First-principles data

a proton bound to N at the 180° domain wall on (21-30) in wurtzite AlN, an IDB* with a kink every 2½ cells, whose step moves those kinks, charge +1, one defect per 82 Å² of wall
functional: r2SCAN+rVV10
minimum bond length at H in the minimum-energy configuration at the domain wall: 1.02 Å
QB(H), lowest-energy site at the wall: 0.28 e
minimum H bond length in the lower-energy domain: 1.01 Å
q_Bader(H) in the preferred domain: 0.24 e

α-AlF3(01-12) with one added AlF3 unit, reaction Al(C2H5)3* → Al(C2H5)3(g) at the added Al atom (originally bonded to 5 F), 1.92 nm² cell
functional: HSE06-D3(BJ)//r2SCAN+rVV10
remark: not checked against measurements; a state may be metastable
etch product desorption energy: 2.15 eV

bare W(110), reaction Ru(EtCp)(dmpd) → Ru(dmpd)* + EtCp* (Ru(EtCp)(dmpd) = (2,4-dimethylpentadienyl)(ethylcyclopentadienyl)ruthenium), 1.13 nm² cell, gas at 10 Pa
functional: transition-state theory on r2SCAN+rVV10
remark: this method missed its lab check on sticking probabilities; a higher saddle may lie on the way; crowded by its periodic images; the adsorbed molecule has a nearly broken bond; the saddle may be that of another motion
Ea(from adsorbed state, 250 °C) in the Arrhenius rate law: 1.17 eV
log10 A (s⁻¹), reaction from the adsorbed state, 250 °C: 14.5
common logarithm of the forward reaction rate coefficient (per second, from the adsorbed state) at 250 °C: 3.3

gas-phase DEA reaction GaCl(NH2)2 + e⁻ → Ga(NH2)2 + Cl⁻
functional: CCSD(T)//ωB97X-D3(BJ)
remark: not checked against measurements
thermochemical onset at 0 K: 1.07 eV

Ti-site-substituted SrTiO3 in the perovskite structure (2 Hf per 8 f.u.), one quasi-random cell, stress-free, space group Cc
functional: r2SCAN+rVV10
remark: not checked against measurements; functionals give different space groups
maximum displacement of oxygen atoms from their ideal sites: 0.45 Å

NaTl-type LiZn (space group Fd-3m), averaged over orientations, single crystal with fully diffuse surfaces
functional: r2SCAN + a Boltzmann size-effect model
remark: not checked against measurements; its bulk resistivity comes from a calculation that missed its lab check
electrical resistivity at T = 295 K for a square cross-section interconnect line with 5 nm width: 23.6 uOhm cm
electrical resistivity at T = 295 K for a square cross-section interconnect line with 10 nm width: 15.3 uOhm cm
electrical resistivity at T = 295 K for a square cross-section interconnect line with 20 nm width: 11.1 uOhm cm
electrical resistivity at T = 295 K for a square cross-section interconnect line with 50 nm width: 8.71 uOhm cm

NO adsorbed on the Ni(111) surface
functional: r2SCAN+rVV10//rev-vdW-DF2
remark: the same calculation in rev-vdW-DF2 missed its lab check
adsorption energy ΔE_ads (exothermic negative): -2.56 eV
ΔEf (vs. NH3(g), H2O(g), H2(g)): 1.90 eV

LiIrGa2 (space group No. 225), geometry optimized at the r²SCAN level
functional: hybrid DFT (HSE06)
average Fermi velocity: 11.0 ×10⁵ m/s